Calculated properties

monoclinic Mo4Ta2Ti (C2/m, #12) was studied in EAM (force field), where its G_Hill equals 92.48 GPa, its isotropic Young's modulus in the Voigt–Reuss–Hill (VRH) scheme equals 242.6 GPa, its Poisson's ratio (Voigt–Reuss–Hill average) equals 0.311, its longitudinal wave velocity of the polycrystalline aggregate equals 5.426 km/s, its polycrystalline shear wave velocity equals 2.839 km/s and its θD^el equals 372.1 K.

cubic Ta4Li3KO12 (Im-3, #204) was studied in SevenNet-l3i5 (machine-learned potential), where its G_Hill equals 98.60 GPa, its isotropic Young's modulus in the Voigt–Reuss–Hill (VRH) scheme equals 233.6 GPa, its elastic stiffness constant C11 equals 313.8 GPa, its elastic stiffness constant C12 equals 28.17 GPa, its elastic stiffness constant C44 equals 76.66 GPa and its Poisson's ratio (Voigt–Reuss–Hill average) equals 0.184.